When the removal of one surface atom as ZrH(g) on ZrN(100) + 1.2 H/nm² (adsorbed on the bare surface) (0.84 nm² slab cell) is calculated with RPBE//r2SCAN+rVV10 (remark: not checked against measurements; an upper bound), the energy required for removal at the least strongly held site found, any ligands being taken from the surface is 7.74 eV. When the removal of one surface atom as CF4(g) on 7.5 F/nm² adsorbed on the initially bare 4H-SiC (112̄0) surface (1.07 nm² slab cell) is calculated with RPBE//r2SCAN+rVV10 (remark: not checked against measurements; an upper bound), the energy required for removal at the least strongly held site found, any ligands being taken from the surface is 7.37 eV.